DFT results

Q: What does CAM-B3LYP give for KNa2TlBrCl3 (No. 6) (+3% biaxial (001) strain at constant perpendicular cell length)?
A: The theoretical smallest direct gap is 7.483 eV, the energy relative to the unstrained cell is 6.554 meV/atom and the mean in-plane stress, positive in tension is 1.140 GPa.